{"formula": "PtFeNi4", "sg": "No. 47", "xc": "r2SCAN meta-GGA", "magnetic moment per atom [μ_B/atom]": 1.0}
{"formula": "Li2CdSTe", "sg": "P3m1", "case": "+1.5% biaxial strain in the (0001) plane", "xc": "PET-OMat-S (machine-learned potential)", "average volume per atom [Å3/atom]": 23}
{"formula": "ordered K0.5Li0.5Sn2Cl5", "sg": "No. 97", "case": "at 1.5 gigapascals", "xc": "GGA-PBEsol", "average volume per atom [Å3/atom]": 24}
{"formula": "Ni12AlBi3", "sg": "No. 123", "xc": "SevenNet-0 (machine-learned potential)", "Hill shear modulus [GPa]": 48.50, "E_VRH [GPa]": 130.8, "elastic constant C11 [GPa]": 203.6, "elastic constant C12 [GPa]": 112.3, "elastic constant C13 [GPa]": 116.0, "elastic constant C33 [GPa]": 194.0}
{"formula": "Ir2CoPtSi2", "sg": "No. 156", "xc": "optB88-vdW", "remark": "doubtful: it includes the strain energy of another functional's geometry", "enthalpy of formation [eV/atom]": -0.3}
{"formula": "LaAlSe2", "sg": "Cm", "case": "at 3 GPa", "xc": "r2SCAN0", "threshold energy for strong absorption (10 per micrometer) [eV]": 2.464, "reflectance (589 nm) [%]": 33.17, "index of refraction n for 589 nm light": 3.712, "k at 589 nm": 0.120, "index of refraction n for 193 nm light": 2.743, "k at 193 nm": 2.092}
{"formula": "AlGaP2Te4Se4", "sg": "P1", "case": "+1% uniaxial strain along [100], other dimensions held", "xc": "TASK", "remark": "doubtful", "directional harmonic mean hole mass ⟨1/m_h*⟩⁻¹ [m_e]": 0.802}
{"formula": "CdZrCu4", "sg": "No. 216", "xc": "PET-OMAD-S (machine-learned potential)", "Hill shear modulus [GPa]": 60.09, "E_VRH [GPa]": 156.1, "elastic constant C11 [GPa]": 187.6, "elastic constant C12 [GPa]": 100.1, "elastic constant C44 [GPa]": 74.30, "ν (Hill average)": 0.299}
{"formula": "Mg3Rh4Ga", "sg": "P4/mmm", "xc": "GGA-PBEsol", "average volume per atom [Å3/atom]": 14}
{"formula": "rubidium uranate", "sg": "No. 139", "xc": "HSE06 hybrid DFT", "theoretical minimum direct band gap [eV]": 4.020, "directional harmonic mean hole mass ⟨1/m_h*⟩⁻¹ [m_e]": 2.722}
{"formula": "Ag2CdGeSe3Te", "sg": "No. 8", "xc": "MACE-MPA-0+D3(BJ) (machine-learned potential)", "average volume per atom [Å3/atom]": 27}
{"formula": "Pb2Sn2HgS5", "sg": "No. 8", "case": "+1% equibiaxial strain in (001)", "xc": "HSE06 hybrid DFT", "average volume per atom [Å3/atom]": 26}
{"formula": "C8H20AsLiO4", "sg": "C2/c", "case": "at 12 GPa", "xc": "PBEsol+D3(BJ)", "magnetic moment per atom [μ_B/atom]": 0.1}
{"formula": "Sc5AlGaN7", "sg": "No. 160", "case": "-1.5% equibiaxial strain in (0001), other strain components zero", "xc": "GGA-PBEsol", "remark": "doubtful: the gap is so narrow that the bands may be crossed or inverted", "theoretical minimum direct band gap [eV]": 0.830}
{"formula": "WRu5Al4", "sg": "P4/mmm", "xc": "vdW-DF3-opt1", "theoretical VBM–CBM gap [eV]": 0.0}
{"formula": "Co6PdFe", "sg": "No. 25", "xc": "GGA-PBEsol", "density of states within about 0.2 eV of the Fermi energy [states/eV per atom]": 0.934, "electron spin polarization in an energy window around E_F [%]": -67.13, "highest spin magnetic moment among all atomic sites [μ_B]": 2.602}
{"formula": "SrAgO2", "sg": "No. 123", "xc": "r2SCAN meta-GGA", "average volume per atom [Å3/atom]": 15}
{"formula": "NaCuSe", "sg": "No. 194", "xc": "r2SCAN meta-GGA", "bulk modulus [GPa]": 44}
{"formula": "Zn2GaSn", "sg": "No. 51", "xc": "MS-PBEl", "remark": "doubtful", "density of states within about 0.2 eV of the Fermi energy [states/eV per atom]": 0.340}
{"formula": "ordered In0.5Al0.5Sb", "sg": "No. 8", "xc": "DFT-LDA", "theoretical VBM–CBM gap [eV]": 0.0}
{"formula": "Pt3SSe5", "sg": "No. 157", "case": "uniaxial [11-20] strain of +0.5%", "xc": "r2SCAN+D3(BJ)", "average volume per atom [Å3/atom]": 21}
{"formula": "AuAg2InSn4", "sg": "No. 164", "xc": "AM05", "density of states within about 0.2 eV of the Fermi energy [states/eV per atom]": 0.468}
{"formula": "Fe8Pt", "sg": "I4/mmm", "case": "no spin", "xc": "GGA-PBEsol", "average volume per atom [Å3/atom]": 10}
{"formula": "ordered Cs1.5Na1.5Sb", "sg": "No. 156", "xc": "SG4", "remark": "doubtful: the gap is so narrow that the bands may be inverted", "average electron effective mass [m_e]": 0.12}